Calculated properties

Compound  Symmetry  Functional  Remark  Formation energy per atom [eV per atom]  lab value
Ge2SiC  R3m  r2SCAN  doubtful: it includes the strain energy of another functional's geometry  0.43  -
Ga2SbAs  P-4m2  PET-OMat-S (machine-learned potential)  -  -0.21  -
B3 MgO  -  r2SCAN  -  -2.89  MgO (Fm-3m): formation enthalpy -601.6 kJ/mol
α-CdSO4  -  PBE  -  -1.35  formation enthalpy -926.17 kJ/mol (298 K)
Co10As4P  R-3m  PBE  -  -0.22  -
LaSi2TaO8  I-4m2  SevenNet-0 (machine-learned potential)  -  -2.87  -
HfSi7C8  P3m1  MACE-MPA-0 (machine-learned potential)  -  -0.17  -
V4TiCN4  P3m1  SevenNet-l3i5 (machine-learned potential)  -  -1.07  -